First-principles data

| Crystal | System | Functional | Remark | ¹³⁹La isotropic hyperfine coupling constant [MHz] | Axial component T of the ¹³⁹La A-tensor (A∥ = a_iso + 2T) [MHz] |
|---|---|---|---|---|---|
| A-lanthanum oxide | Y–Al complex (Y(La)–Al(La)), charge +1, spin 1/2, about C1 symmetry, nucleus: La with 7 O at 2.34 to 2.84 Å, 4.62 Å from the atom with the most spin | r2SCAN on HSE06 geometries | a lower, rearranged state exists; the isotropic part lacks core polarization | 25.1 | 6.47 |